crystal  case  method  remark  result
amorphous InGaZnO4 with 6.9 OH per nm²  surface O atom (bonded to Ga and In; accepting an H bond from N; 0.4 Å below the adsorbate-free surface's top heavy atom) beside reacted Ta(NMe2)5 (turned into C10H31N5Ta (with H from the slab, on Ga and O)), coverage 0.86 per nm²  HSE06 ΔSCF on r²SCAN+rVV10 geometries  its lab check passed, but had no case like this; one small patch, and a learned potential made the glass; the surface is metastable, as it has a lower form; other products may be lower  core-level O 1s binding energy (from the vacuum level of the adsorbate-free surface, calibrated to one measured line) 534.23 eV; core-level O 1s binding-energy shift (relative to the substrate's own line) -0.30 eV
OH-terminated SiO$_2$(101) (α-cristobalite, single silanols, 4.9 OH nm⁻²)  etch step (*O)3Si(OH) + H2O(g) + NH3(g) → (*O)2Si(OH)2 + *OH + NH3(g) (H2O breaking the Si-O back bond, with NH3 as the proton's relay), 1.63 nm² cell  HSE06-D3(BJ)//r²SCAN+rVV10 with a ωB97M-V cluster correction  not checked against measurements; a better way to the gas may need less  desorption energy of the gaseous product 0.57 eV